Calculated properties

Ir4Ca3Si4 (space group I-43m, No. 217), r2SCAN structure by LAK → Sharvin conductance per unit area through the (001) plane 0.219 ×10¹⁵ S/m², Sharvin conductance per unit area through the (110) plane 0.225 ×10¹⁵ S/m², Sharvin conductance per unit area through the (111) plane 0.231 ×10¹⁵ S/m²
NiScB4 (space group Pbam, No. 55), r2SCAN structure, axes c < a < b by HSE → Sharvin conductance per unit area through the (001) plane 0.539 ×10¹⁵ S/m², Sharvin conductance per unit area through the (100) plane 0.391 ×10¹⁵ S/m², Sharvin conductance per unit area through the (010) plane 0.275 ×10¹⁵ S/m², Sharvin conductance per unit area through the (110) plane 0.365 ×10¹⁵ S/m², Sharvin conductance per unit area through the (101) plane 0.504 ×10¹⁵ S/m², Sharvin conductance per unit area through the (011) plane 0.525 ×10¹⁵ S/m²
RhNbP (space group Pnma, No. 62), r2SCAN structure, axes b < a < c by r2SCAN with spin–orbit coupling → Sharvin conductance per unit area through the (111) plane 0.471 ×10¹⁵ S/m²
L12 AlPt3, r2SCAN structure by LAK (remark: the lattice has imaginary phonons at 295 K in one or more functionals) → Sharvin conductance per unit area through the (001) plane 0.754 ×10¹⁵ S/m², Sharvin conductance per unit area through the (110) plane 0.724 ×10¹⁵ S/m², Sharvin conductance per unit area through the (111) plane 0.745 ×10¹⁵ S/m²
Chevrel-type Mo6CdSe8, r2SCAN structure by LAK → Sharvin conductance per unit area through the (0001) plane 0.170 ×10¹⁵ S/m², Sharvin conductance per unit area through the (10-10) plane 0.149 ×10¹⁵ S/m², Sharvin conductance per unit area through the (11-20) plane 0.147 ×10¹⁵ S/m², Sharvin conductance per unit area through the (10-11) plane 0.157 ×10¹⁵ S/m²
PtTe2 (space group P-3m1, No. 164), r2SCAN structure by GGA-PBEsol (remark: without dispersion, so weakly bound layers or chains may lie too far apart) → Sharvin conductance per unit area through the (0001) plane 0.366 ×10¹⁵ S/m², Sharvin conductance per unit area through the (10-10) plane 0.355 ×10¹⁵ S/m², Sharvin conductance per unit area through the (11-20) plane 0.360 ×10¹⁵ S/m², Sharvin conductance per unit area through the (10-11) plane 0.357 ×10¹⁵ S/m²
pyrite-type RhSe2, r2SCAN structure by r2SCAN with spin–orbit coupling → Sharvin conductance per unit area through the (001) plane 0.589 ×10¹⁵ S/m², Sharvin conductance per unit area through the (110) plane 0.612 ×10¹⁵ S/m², Sharvin conductance per unit area through the (111) plane 0.613 ×10¹⁵ S/m²
Heusler InAg2Li (space group Fm-3m, No. 225) by GGA-PBEsol (remark: not checked against measurements) → Sharvin conductance per unit area through the (001) plane 0.817 ×10¹⁵ S/m², Sharvin conductance per unit area through the (110) plane 0.787 ×10¹⁵ S/m², Sharvin conductance per unit area through the (111) plane 0.812 ×10¹⁵ S/m², ⟨G/A⟩ in the ballistic limit, averaged over all plane normals 0.804 ×10¹⁵ S/m²